{"formula": "MgZn2CdO4", "sg": "Pm", "xc": "DFT (PBEsol)", "harmonic mean of the directional hole effective masses [mₑ]": 0.492, "VRH shear modulus G [GPa]": 27.53, "Hill Young's modulus EH [GPa]": 76.45, "ω_max(Γ) of the simulation cell [cm^-1]": 587.2, "E_mix (ref. MgZn3O4 and MgCd3O4, both Amm2) [meV atom⁻¹]": 19.04, "Poisson's ratio from the Hill-averaged bulk and shear moduli": 0.389}
{"formula": "B4P3N", "sg": "P63mc, #186", "xc": "DFT (PBEsol)", "harmonic mean of the directional hole effective masses [mₑ]": 0.330, "E_mix (ref. BN and BP, both P63mc) [meV atom⁻¹]": 270.8}
{"formula": "ScInAlN3", "sg": "P21/m", "xc": "DFT (PBEsol)", "harmonic mean of the directional hole effective masses [mₑ]": 0.639}
{"formula": "hexagonal lutetium(III) oxide", "xc": "vdW-DF-C09", "harmonic mean of the directional hole effective masses [mₑ]": 0.849}
{"formula": "Hg4TiGeSe8", "sg": "C2, #5", "xc": "r2SCAN meta-GGA", "harmonic mean of the directional hole effective masses [mₑ]": 1.006, "E_mix (ref. Hg2GeSe4 and Hg2TiSe4, both I-4) [meV atom⁻¹]": 0.121}
{"formula": "WMoO6", "sg": "Pm", "xc": "DFT (PBE)", "remark": "doubtful", "harmonic mean of the directional hole effective masses [mₑ]": 1.770}
{"formula": "ScInGa2O6", "sg": "R3, #146", "xc": "DFT (PBE)", "remark": "doubtful", "harmonic mean of the directional hole effective masses [mₑ]": 2.063}
{"formula": "In2TaVO8", "sg": "Amm2, #38", "xc": "AM05", "remark": "doubtful", "harmonic mean of the directional hole effective masses [mₑ]": 1.714}
{"formula": "ordered Al0.75Ga0.25Te0.25Se0.25S0.5", "sg": "P1, #1", "xc": "DFT-LDA", "harmonic mean of the directional hole effective masses [mₑ]": 0.807, "E_mix (ref. Al4TeSeS2 and Ga4TeSeS2, both Pm) [meV atom⁻¹]": -12.66}
{"formula": "LiNbS3", "sg": "R3c, #161", "xc": "DFT (PBE)", "harmonic mean of the directional hole effective masses [mₑ]": 0.782}
{"formula": "2H beta-gallium(II) selenide", "expt.": "hole mass 0.2 m_e (hexagonal, along c)", "xc": "DFT-LDA", "harmonic mean of the directional hole effective masses [mₑ]": 0.169}
{"formula": "BaSrZrSnO6", "sg": "Pmmm", "xc": "r2SCAN meta-GGA", "remark": "doubtful", "harmonic mean of the directional hole effective masses [mₑ]": 1.195}